Simulation summary

We ran PBEsol on Fe3Ni2 in C2/m, #12 and found that its volume per atom is 10.9 A^3/atom.
We ran r2SCAN on a two-dimensional crystal of NiPO3 (remark: not the ground state) and found that its IP is 7.71 eV.
When SnTa2CGe2 in I-4m2, #119 is calculated with PET-OMat-S (machine-learned potential), the formation energy from the elements is 0.25 eV per atom.
We ran HSE06@PBE on Cd2HgS2Se in P3m1, #156 (pressure: 2 GPa) and found that its calculated E_g^dir is 1.013 eV.
When LuYSi2O7 in C2/c, #15 is calculated with PBEsol, the formation energy from the elements is -3.32 eV per atom.
When BaSnZr2O6 in Pmm2 is calculated with SevenNet-l3i5 (machine-learned potential), the formation energy from the elements is -2.80 eV per atom.
We ran TPSS on RuAl2 in I4/mmm, #139 and found that its volume per atom is 13.8 A^3/atom.
When Ag2W3O9 in P-3m1, #164 is calculated with PBE, the near-Fermi-level density of states (DOS, window half-width ≈ 0.4 eV) is 0.180 states/eV per atom.